Calculated properties

Compound & Space group & Case & Functional & Remark & Result & experiment \\
\hline
Pd6NiAl2 & Fmmm & (010) surface, 10.3 Å film & DFT (r2SCAN) & - & surface energy per unit area 1.5 J m⁻² & - \\
rhombohedral Bi2Se3 & - & - & r2SCAN+D3(BJ) & - & length of lattice vector a 4.142 angstrom; cell length c 29.27 angstrom & a = 4.14, c = 28.7 Å (tetradymite, 298 K) \\
LaScGa6 & P4/mmm & - & DFT (r2SCAN) & - & electronic DOS in a window of about ±0.4 eV centered on the Fermi energy 0.414 states/eV per atom & - \\
Cu1 Te2 Zr6 & P31m, no. 157 & substitutional chlorine impurity at the tellurium site, 1 in 12 & hybrid DFT (HSE06) & - & electronic DOS in a window of about ±0.4 eV centered on the Fermi energy 0.451 states/eV per atom & - \\
Ag1 Al2 Co2 Cu1 Ni2 & Cmmm, no. 65 & - & TM & - & electronic DOS in a window of about ±0.4 eV centered on the Fermi energy 0.724 states/eV per atom; degree of spin polarisation around EF -51.12 %; largest on-site spin moment 0.970 Bohr magnetons & - \\
Ba1 In1 Sb1 & Pnma, no. 62 & substitutional silicon impurity at the antimony site, 1 in 8 & DFT (r2SCAN) & - & length of lattice vector a 8.377 angstrom; unit cell dimension b 5.169 angstrom; cell length c 10.08 angstrom; average distance from the dopant site to its 2 nearest neighbors 2.691 angstrom; volume change per atom -1.994 % & - \\
C3 Si2 Ti1 & Cm, no. 8 & neutral carbon vacancy (site 2 of 6), 48-atom cell & hybrid DFT (HSE06) & - & average outward relaxation of the first-neighbor shell around the defect -0.053 angstrom; maximum host-atom displacement 0.400 angstrom & - \\
Mo1 Nb1 Ti1 Zn1 & P4mm, no. 99 & - & BEEF-vdW & - & electronic DOS in a window of about ±0.2 eV centered on the Fermi energy 0.862 states/eV per atom; avg. Fermi velocity vF 2.746 10⁵ m/s & - \\
Ag1 Au5 & Amm2, no. 38 & neutral gold vacancy (site 3 of 5), 36-atom cell, Ag-rich & DFT (LDA) & doubtful: it includes the strain energy of another functional's geometry & E_f 1.8 eV & - \\
ZnAl2O4 spinel & Fd-3m & Cu substituting for Zn, 1 in 8 & DFT (r2SCAN) & - & net spin magnetisation per cell 1 Bohr magnetons & - \\
Ag7Cu3 & P4/mmm & (101) surface, 8.5 Å film & HISS & - & electronic DOS in a window of about ±0.2 eV centered on the Fermi energy 0.252 states/eV per atom & - \\
Co1 Pd3 & I4/mmm, no. 139 & (100) face, 7.6 Å film & hybrid DFT (HSE06) & - & work function φ 4.7 eV & - \\
MgCd5Hg2Se8 & Cm & - & DFT-PBEsol & - & V/N 28 Å^3/atom & - \\
Fe1 La2 Li1 O6 & R-3, no. 148 & substitutional bromine impurity at the iron site, 1 in 4 & DFT (r2SCAN) & not the ground state; doubtful & substitutional energy 7.1 eV & - \\
RhCu5 & P4/mmm & (101) surface, 10.0 Å film & hybrid DFT (HSE06) & doubtful: it includes the strain energy of another functional's geometry & surface energy per unit area 1.6 J m⁻² & - \\
Bi1 La2 N1 & P4/nmm, no. 129 & (100) face, 11.9 Å film & DFT (r2SCAN) & - & EA 2.8 eV & - \\
Bi1 Ca2 S1 & R-3m, no. 166 & (11-20) face, 8.0 Å film & DFT-PBEsol & - & work function φ 3.3 eV & - \\
Nb1 O4 Sc1 & C2/m, no. 12 & (100) face, 12.3 Å film & r2SCAN+D3(BJ) & - & EA 4.4 eV & - \\
As1 Co1 Te1 & P213, no. 198 & (001) face, 14.8 Å film & hybrid DFT (HSE06) & - & surface energy per unit area 0.9 J m⁻² & - \\
Fr2TeS2 & Cmc21 & - & r2SCAN+rVV10 & - & computed direct gap Eg,dir 1.546 eV & - \\
As1 Rh6 Sn3 Sr1 & P-6m2, no. 187 & neutral native strontium interstitial, 33-atom cell & hybrid DFT (HSE06) & - & electronic DOS in a window of about ±0.4 eV centered on the Fermi energy 0.281 states/eV per atom & - \\
Sr2MoAlO6 & Fm-3m & neutral Sr vacancy, 40-atom cell & TM & - & electronic DOS in a window of about ±0.4 eV centered on the Fermi energy 0.293 states/eV per atom; degree of spin polarisation around EF 50.43 %; net spin magnetisation per cell 1.971 Bohr magnetons; largest on-site spin moment 0.421 Bohr magnetons & - \\
As3 In8 P1 Sb4 & Pmm2, no. 25 & substitutional silicon impurity at the indium site (site 8 of 8), 1 in 16 & MACE-MPA-0 (machine-learned potential) & - & substitutional energy 0.8 eV & - \\
Co6 Ni1 Ti5 & Immm, no. 71 & - & DFT-PBEsol & - & V/N 12 Å^3/atom & - \\